DFT results

Within r2SCAN+rVV10, ClF3 adsorbed on fluorinated bixbyite In2O3(111), with 3.4 bridging F per nm² (coverage 0.56 per nm², intact) (remark: not checked against measurements; partly dissociated, with a bond stretched by over 18%; at best metastable, as a reacted form is lower in r2SCAN+rVV10) is found to have an E_slab+ads − E_slab − E_ads,free of -1.50 eV.
Within r2SCAN+rVV10//rev-vdW-DF2, HI adsorbed on Ru(0001) already carrying 11.8 F adatoms per square nanometre (surface cell area 1.02 nm²) (remark: the same calculation in rev-vdW-DF2 missed its lab check on clean surfaces) is found to have a chemisorption or physisorption energy (negative if bound) of -0.71 eV.
Within RPBE-D3//r2SCAN+rVV10, Si2H6 adsorbed on a free monolayer of WSe2 (coverage 0.66 per nm², intact) (remark: not checked against measurements) is found to have an E_slab+ads − E_slab − E_ads,free of -0.38 eV.
Al(CH3CH(CH2)CH3)2(iPr-amd) adsorbed on Al-terminated Ni2Al3(10-11) (iPr-amd: N,N'-diisopropylacetamidinate) was studied in optB88-vdW//rev-vdW-DF2 (remark: the same calculation in rev-vdW-DF2 missed its lab check; some starts fell apart, so it may be short-lived), where its chemisorption or physisorption energy (negative if bound) equals -1.84 eV and its energy of formation from Al(s), CH₄(g), NH₃(g) and H₂(g) equals 8.28 eV.
Hf(NEtMe)4 adsorbed on bare hexagonal La2O3(0001) (undissociated, 0.83 molecules/nm²) was studied in r2SCAN+rVV10 (remark: not checked against measurements), where its E_slab+ads − E_slab − E_ads,free equals -2.70 eV.
CH₃ adsorbed on the mixed aluminum/cobalt-terminated (110) face of CoAl already covered with 3.3 CH₂CHCH₂ species per square nanometer (surface cell area 0.91 nm²) was studied in RPBE//rev-vdW-DF2 (remark: the same calculation in rev-vdW-DF2 missed its lab check on clean surfaces), where its chemisorption or physisorption energy (negative if bound) equals -1.60 eV and its E_ads − E_ads(clean surface), positive if weaker equals 0.09 eV.
SiH₂Cl₂ adsorbate on a clean TiO₂(001) substrate (anatase phase) (undissociated, 0.78 molecules/nm²) was studied in rev-vdW-DF2//r2SCAN+rVV10 (remark: not checked against measurements; partly dissociated, with a bond stretched by over 18%; the real surface's reconstruction is left out; the surface is metastable, as it has a lower form; at best metastable, as a reacted form is lower in r2SCAN+rVV10), where its E_slab+ads − E_slab − E_ads,free equals -1.63 eV.
Within RPBE//rev-vdW-DF2, Rh(acac)3 adsorbed on Rh(211) precovered with 5.6 NH per nm² (1.78 nm² cell, acac: acetylacetonate) (remark: the same calculation in rev-vdW-DF2 missed its lab check on clean surfaces) is found to have a chemisorption or physisorption energy (negative if bound) of 0.30 eV.
Within r2SCAN+rVV10, Ta(NMe2)5 adsorbed on GaN(0001), with OH on three in four of the top Ga atoms and H2O on the rest (undissociated, 0.95 molecules/nm²) (remark: not checked against measurements; the slab has an unscreened polarization field; the surface is metastable, as it has a lower form) is found to have an E_slab+ads − E_slab − E_ads,free of -0.83 eV.
OH adsorbate on NH₂-modified α-cristobalite SiO₂(101) (NH₂: 4.9 nm⁻²) (undissociated, 0.61 molecules/nm²) was studied in r2SCAN+rVV10 (remark: not checked against measurements; the surface is metastable, as it has a lower form; at best metastable, as a reacted form is lower in r2SCAN+rVV10), where its E_slab+ads − E_slab − E_ads,free equals -0.68 eV.
Ti(CH3CH(CH3)O)4 adsorbed on Si/Ti-terminated Ti5Si3(0001) was studied in r2SCAN+rVV10//rev-vdW-DF2 (remark: the same calculation in rev-vdW-DF2 missed its lab check; run without spin, with rev-vdW-DF2's change with spin added), where its chemisorption or physisorption energy (negative if bound) equals -4.08 eV and its energy of formation from Ti(s), CH₄(g), H₂O(g) and H₂(g) equals 1.00 eV.
Within RPBE//rev-vdW-DF2, adsorbed CH₄ on θ-CuAl₂(101) with mixed Al/Cu termination (remark: the same calculation in rev-vdW-DF2 missed its lab check) is found to have a chemisorption or physisorption energy (negative if bound) of 0.05 eV.
Within RPBE//rev-vdW-DF2, SiH3CH3 adsorbed on Si-terminated PtSi(011) (axes b < a < c) precovered with 17.7 Pt per nm² (1.58 nm² cell) (remark: the same calculation in rev-vdW-DF2 missed its lab check on clean surfaces; an adsorbed state may be short-lived; it may split as it lands) is found to have a chemisorption or physisorption energy (negative if bound) of 0.21 eV and an E_ads − E_ads(clean surface), positive if weaker of 0.05 eV.
HF adsorbed on Si-terminated tetragonal WSi2(112) precovered with 12.1 F per nm² (1.24 nm² cell) was studied in rev-vdW-DF2 (remark: this method missed its lab check on clean surfaces; the surface itself rearranges; an adsorbed state may be short-lived; the layer has a lower arrangement that the search missed; the search may have missed a lower arrangement of the layer; may include a further rebuilding of the surface), where its chemisorption or physisorption energy (negative if bound) equals -0.31 eV and its E_ads − E_ads(clean surface), positive if weaker equals -0.05 eV.
Within rev-vdW-DF2, SiH₂I₂ adsorbed on Si-terminated CoSi₂(111) precovered with 1.3 iPr-amd per nm² (1.49 nm² cell, iPr-amd: N,N'-diisopropylacetamidinate) (remark: this method missed its lab check on clean surfaces) is found to have a chemisorption or physisorption energy (negative if bound) of -0.54 eV.
CO/WC(0001) (W-terminated, clean) (undissociated, 1.14 molecules/nm²) was studied in rev-vdW-DF2 (remark: the same calculation in r2SCAN+rVV10 missed its lab check), where its E_slab+ads − E_slab − E_ads,free equals -1.86 eV.